Computed values

## BaIrO<sub>3</sub> (Pnma, #62)
r2SCAN, for its lowest face results
γ<sub>s</sub>: 0.55 J m⁻²
electron work function: 2.87 eV

## La<sub>10</sub>Os<sub>7</sub>Ir<sub>3</sub>Si<sub>10</sub> (P-4m2, #115)
r2SCAN, for its lowest face results
γ<sub>s</sub>: 0.43 J m⁻²
electron work function: 2.24 eV

## Li<sub>4</sub>Mn<sub>9</sub>O<sub>20</sub> (P-1, #2)
r2SCAN+U, for its lowest face results
γ<sub>s</sub>: 0.31 J m⁻²
surface ionization energy: 6.44 eV

## Sc<sub>4</sub>N<sub>3</sub>Br (P6<sub>3</sub>/mmc, #194)
r2SCAN+rVV10, for its lowest face results
γ<sub>s</sub>: 0.21 J m⁻²
electron work function: 3.96 eV